First-principles data

Compound & Space group & Theory & Result \\
\hline
TiIr$_5$Ga$_4$ & P4/mmm & r²SCAN & formation energy per atom -0.54 eV/atom \\
Sc$_3$MoRu$_4$ & P4/mmm & r²SCAN & spectral reflectance R(λ) at 450 nm 53 %; spectral reflectance R(λ) at 550 nm 53 %; spectral reflectance R(λ) at 633 nm 59 %; spectral reflectance R(λ) at 650 nm 60 % \\